Task: estimate the GFN1-xTB (tight binding) result for InGa3N4 (Amm2, No. 38) (under biaxial strain of +2% in the (001) plane).
Answer: strain energy 4.442 meV/atom and average in-plane stress (σ_xx + σ_yy)/2 (tensile > 0) 2.514 GPa

Task: estimate the PET-OMat-S (machine-learned potential) result for Mo2Ru3Ni (P3m1, No. 156) (shear strain of +2.25% between the [11-20] and [1-100] directions) (remark: without LO-TO splitting).
Answer: top zone-centre optical mode 244 1/cm

Q: What does r2SCAN+D3(BJ)-ATM give for Sr2HfSnO6 (C2/m, No. 12) (using the Sr2TiSnO6 cell parameters)?
A: The static dielectric constant is 16.

Q: What does r²SCAN give for Ga4PAs2Sb (Pmm2, No. 25)?
A: The bulk modulus is 69 GPa.